Compound  Case  Theory  Remark  log10 of the Ru(0001)/SiO$_{2}$ uptake rate ratio at 150 °C  log10 of the Ru(0001)/SiO$_{2}$ uptake rate ratio at 250 °C
bare Ru(0001) surface relative to amorphous SiO$_{2}$ with 4.1 OH nm⁻²  initial uptake of dicarbonyl(cyclopentadienyl)(ethyl)ruthenium after the inhibitor (dimethylamino)trimethylsilane (100 Pa; a layer with a one-molecule gap in each cell wherever it stays), precursor partial pressure 10 Pa  transition-state theory on optB88-vdW//r²SCAN+rVV10 (no better than guessing on published processes)  r2SCAN+rVV10 missed its lab check on sticking probabilities; first steps on ideal surfaces, not a film's selectivity; one patch of a glass that a learned potential made; the slab has a lower form; this approach missed its lab check on selectivity; uptake on Ru(0001) may be too high; uptake on SiO2 may be too high  16.9  14.2